Calculated properties

amorphous In-Zn oxide (In:Zn = 5:1), In atom (bonded to 6 O; 3.92 Å from the defect) at an O vacancy with one H 2.8 Å away (charge -1; as H on metal; the missing O was bonded to 3 In; the metals nearest to the vacant site are In at 1.5 Å, In at 1.9 Å, In at 2.3 Å, In at 2.8 Å and In at 3.4 Å) by r²SCAN (remark: such values missed their lab check, which had only other elements; a learned potential made the glass; metals trap two of the electrons, and in HSE06 such forms are almost never as stable as charge +1) => quadrupole coupling C_Q of ¹¹⁵In 166 MHz, field-gradient asymmetry η 0.42
In2O3 in the amorphous state, In atom (bonded to 6 O; 3.95 Å from the defect) at an O vacancy (charge 0; the missing O was bonded to 4 In; nearest metals In at 1.9 Å, In at 2.0 Å, In at 2.4 Å, In at 2.5 Å and In at 3.6 Å) by r²SCAN (remark: such values missed their lab check, which had only other elements; a learned potential made the glass; it may ionize in a larger cell) => quadrupole coupling C_Q of ¹¹⁵In -100 MHz, field-gradient asymmetry η 0.75
amorphous In-Ga-Zn oxide (In:Ga:Zn = 2:1:2), In atom (bonded to 5 O at 2.07 to 2.26 Å), defect-free, quenched sample 7 by r²SCAN (remark: such values missed their lab check, which had only other elements; a learned potential made the glass) => quadrupole coupling C_Q of ¹¹⁵In 383 MHz, field-gradient asymmetry η 0.38
amorphous ternary oxide containing indium and gallium in a mole ratio of 1 to 1, In atom (bonded to 5 O; 3.40 Å from the defect) at an O vacancy (charge +2; the missing O was bonded to 2 In and 1 Ga; nearest metals In at 2.3 Å, In at 2.4 Å, Ga at 3.3 Å, In at 3.4 Å and In at 3.6 Å) by LAK on r2SCAN geometries (remark: such values missed their lab check, which had only other elements; a learned potential made the glass) => quadrupole coupling C_Q of ¹¹⁵In 91 MHz
amorphous InGaZnO4 generated with a cooling rate of 3 K/ps, In atom (bonded to 5 O; 2.19 Å from the defect) at an O vacancy (charge +2; the missing O was bonded to 2 In and 2 Zn; nearest metals Zn at 2.1 Å, In at 2.2 Å, In at 2.3 Å, Zn at 2.5 Å and Ga at 2.7 Å) by HSE06 on r2SCAN geometries (remark: such values missed their lab check, which had only other elements; a learned potential made the glass; includes a lasting rearrangement of the glass; the sign means little, as η is near 1) => quadrupole coupling C_Q of ¹¹⁵In -211 MHz
amorphous ternary oxide containing indium and gallium in a mole ratio of 1 to 2, In atom (bonded to 5 O; 3.43 Å from the defect) at interstitial H (charge -1; as a hydroxyl; nearest metals Ga at 2.4 Å, Ga at 2.4 Å, Ga at 2.5 Å, In at 2.6 Å and Ga at 3.1 Å) by HSE06 on r2SCAN geometries (remark: such values missed their lab check, which had only other elements; a learned potential made the glass; metals trap two of the electrons, and in HSE06 such forms are almost never as stable as charge +1; includes a lasting rearrangement of the glass) => quadrupole coupling C_Q of ¹¹⁵In -229 MHz
amorphous ternary oxide containing indium and zinc in a mole ratio of 1 to 3, In atom (bonded to 4 O at 2.02 to 2.13 Å), non-defective cell, melt-quench realization 6 by r²SCAN (remark: such values missed their lab check, which had only other elements; a learned potential made the glass) => quadrupole coupling C_Q of ¹¹⁵In 290 MHz, field-gradient asymmetry η 0.83
amorphous In-Ga-Zn oxide (In:Ga:Zn = 4:2:3), In atom (bonded to 6 O; 2.72 Å from the defect) at an O vacancy with one H 3.4 Å away (charge -1; as H on metal; the missing O was bonded to 1 In, 1 Ga and 2 Zn; the metals nearest to the vacant site are In at 1.4 Å, In at 2.1 Å, In at 2.1 Å, Zn at 3.0 Å and Ga at 3.4 Å) by HSE06 on r2SCAN geometries (remark: such values missed their lab check, which had only other elements; a learned potential made the glass; metals trap two of the electrons, and in HSE06 such forms are almost never as stable as charge +1; the sign means little, as η is near 1) => quadrupole coupling C_Q of ¹¹⁵In -148 MHz
amorphous oxide with a metal composition of In:Ga:Zn = 3:1:1, In atom (bonded to 5 O; 2.91 Å from the defect) at interstitial H (charge +1; as a hydroxyl; nearest metals In at 2.6 Å, Ga at 2.7 Å, In at 2.7 Å, In at 2.9 Å and In at 3.0 Å) by r²SCAN (remark: such values missed their lab check, which had only other elements; a learned potential made the glass) => quadrupole coupling C_Q of ¹¹⁵In -189 MHz, field-gradient asymmetry η 0.70
amorphous In-Ga oxide (In:Ga = 3:1), In atom (bonded to 6 O at 2.09 to 2.37 Å), defect-free, quenched sample 6 by r²SCAN (remark: such values missed their lab check, which had only other elements; a learned potential made the glass) => quadrupole coupling C_Q of ¹¹⁵In 112 MHz, field-gradient asymmetry η 0.40
amorphous ternary oxide containing indium and zinc in a mole ratio of 1 to 2, In atom (bonded to 5 O; 3.20 Å from the defect) at an O vacancy holding two H (charge 0; as two H on metals; the missing O was bonded to 1 In and 3 Zn; nearest metals Zn at 1.8 Å, In at 1.8 Å, Zn at 2.2 Å, Zn at 2.7 Å and In at 3.2 Å) by HSE06 on r2SCAN geometries (remark: such values missed their lab check, which had only other elements; a learned potential made the glass) => quadrupole coupling C_Q of ¹¹⁵In 286 MHz
amorphous ternary oxide containing indium and zinc in a mole ratio of 2 to 1, In atom (bonded to 5 O; 3.52 Å from the defect) at an O vacancy (charge +2; the missing O was bonded to 2 In and 2 Zn; nearest metals Zn at 2.1 Å, In at 2.4 Å, Zn at 2.5 Å, In at 2.7 Å and In at 3.2 Å) by HSE06 on r2SCAN geometries (remark: such values missed their lab check, which had only other elements; a learned potential made the glass) => quadrupole coupling C_Q of ¹¹⁵In 211 MHz
amorphous In-Ga oxide (In:Ga = 2:1), In atom (bonded to 6 O at 2.11 to 2.31 Å), defect-free, quenched sample 5 by HSE06 on r2SCAN geometries (remark: such values missed their lab check, which had only other elements; a learned potential made the glass) => quadrupole coupling C_Q of ¹¹⁵In 174 MHz
amorphous oxide with a metal composition of In:Ga:Zn = 1:2:1, In atom (bonded to 5 O at 2.05 to 2.33 Å), non-defective cell, melt-quench realization 6 by r²SCAN (remark: such values missed their lab check, which had only other elements; a learned potential made the glass) => quadrupole coupling C_Q of ¹¹⁵In -162 MHz, field-gradient asymmetry η 0.80
amorphous oxide with a metal composition of In:Ga:Zn = 5:1:3, In atom (bonded to 6 O at 2.11 to 2.27 Å), non-defective cell, melt-quench realization 6 by HSE06 on r2SCAN geometries (remark: such values missed their lab check, which had only other elements; a learned potential made the glass) => quadrupole coupling C_Q of ¹¹⁵In -179 MHz
amorphous In-Ga-Zn oxide (In:Ga:Zn = 3:2:1), In atom (bonded to 6 O at 2.09 to 2.43 Å), defect-free, quenched sample 5 by r²SCAN (remark: such values missed their lab check, which had only other elements; a learned potential made the glass) => quadrupole coupling C_Q of ¹¹⁵In 209 MHz, field-gradient asymmetry η 0.82
amorphous oxide with a metal composition of In:Ga:Zn = 4:1:1, In atom (bonded to 6 O; 3.81 Å from the defect) at two interstitial H from a split H2 (charge 0; as one H on metal and a hydroxyl; the metals nearest to either H are In at 1.8 Å, In at 2.6 Å, In at 2.6 Å, In at 2.6 Å and In at 2.7 Å) by HSE06 on r2SCAN geometries (remark: such values missed their lab check, which had only other elements; a learned potential made the glass) => quadrupole coupling C_Q of ¹¹⁵In -119 MHz
amorphous oxide with a metal composition of In:Ga:Zn = 2:3:1, In atom (bonded to 5 O; 2.50 Å from the defect) at an O vacancy with one H 6.0 Å away (charge -1; as H on metal; the missing O was bonded to 1 In and 2 Ga; the metals nearest to the vacant site are In at 2.0 Å, Zn at 2.3 Å, Ga at 2.5 Å, Ga at 3.0 Å and In at 3.1 Å) by r²SCAN (remark: such values missed their lab check, which had only other elements; a learned potential made the glass; it may ionize in a larger cell; metals trap two of the electrons, and in HSE06 such forms are almost never as stable as charge +1) => quadrupole coupling C_Q of ¹¹⁵In 142 MHz, field-gradient asymmetry η 0.89
amorphous In-Ga-Zn oxide (In:Ga:Zn = 2:1:1), In atom (with a share of the trapped electrons; neighbours O at 2.17, 2.20, 2.22, 2.24 and 2.32 Å; nearest metal In at 2.78 Å; 3.2 Å from the defect) at interstitial H (charge -1; as a hydroxyl; nearest metals In at 2.4 Å, Ga at 2.5 Å, In at 2.8 Å, In at 2.8 Å and In at 3.2 Å) by r²SCAN (remark: such values missed their lab check, which had only other elements; a learned potential made the glass; it may ionize in a larger cell; metals trap two of the electrons, and in HSE06 such forms are almost never as stable as charge +1; includes a lasting rearrangement of the glass; the sign means little, as η is near 1) => quadrupole coupling C_Q of ¹¹⁵In 175 MHz, field-gradient asymmetry η 0.86
amorphous oxide with a metal composition of In:Ga:Zn = 3:1:2, In atom (bonded to 6 O; to 5 O without the defect; 3.86 Å from the defect) at an O vacancy (charge +2; the missing O was bonded to 1 In, 2 Ga and 1 Zn; nearest metals Zn at 2.2 Å, Ga at 2.3 Å, Ga at 2.4 Å, In at 2.5 Å and Zn at 3.4 Å) by r²SCAN (remark: such values missed their lab check, which had only other elements; a learned potential made the glass) => quadrupole coupling C_Q of ¹¹⁵In -206 MHz, field-gradient asymmetry η 0.46
amorphous In-Ga-Zn oxide (In:Ga:Zn = 2:1:3), In atom (bonded to 6 O; 3.39 Å from the defect) at an O vacancy (charge +2; the missing O was bonded to 2 In and 2 Zn; nearest metals Zn at 1.8 Å, In at 2.6 Å, Zn at 2.6 Å, In at 2.7 Å and In at 3.4 Å) by LAK on r2SCAN geometries (remark: such values missed their lab check, which had only other elements; a learned potential made the glass; includes a lasting rearrangement of the glass) => quadrupole coupling C_Q of ¹¹⁵In -107 MHz
amorphous oxide with a metal composition of In:Ga:Zn = 10:1:1, In atom (bonded to 6 O; 3.01 Å from the defect) at interstitial H (charge +1; as a hydroxyl; nearest metals Zn at 2.5 Å, In at 2.8 Å, In at 2.9 Å, In at 3.0 Å and In at 3.0 Å) by r²SCAN (remark: such values missed their lab check, which had only other elements; a learned potential made the glass; the structure isn't a minimum in HSE06; includes a lasting rearrangement of the glass) => quadrupole coupling C_Q of ¹¹⁵In -168 MHz, field-gradient asymmetry η 0.56
amorphous oxide with a metal composition of In:Ga:Zn = 5:1:6, In atom (with a share of the trapped electrons; neighbours O at 2.08, 2.20, 2.24 and 2.25 Å; nearest metal Zn at 2.71 Å; 2.08 Å from the defect) at an O vacancy (charge 0; the missing O was bonded to 3 In and 1 Zn; nearest metals Zn at 1.6 Å, In at 2.1 Å, In at 2.3 Å, In at 2.8 Å and In at 2.9 Å) by HSE06 on r2SCAN geometries (remark: such values missed their lab check, which had only other elements; a learned potential made the glass) => quadrupole coupling C_Q of ¹¹⁵In -259 MHz, field-gradient asymmetry η 0.71
amorphous oxide with a metal composition of In:Ga:Zn = 1:3:6, In atom (bonded to 5 O; 3.52 Å from the defect) at an O vacancy (charge 0; the missing O was bonded to 3 In and 1 Zn; nearest metals In at 2.0 Å, Zn at 2.4 Å, In at 2.5 Å, In at 2.5 Å and In at 3.0 Å) by LAK on r2SCAN geometries (remark: such values missed their lab check, which had only other elements; a learned potential made the glass; it may ionize in a larger cell) => quadrupole coupling C_Q of ¹¹⁵In -120 MHz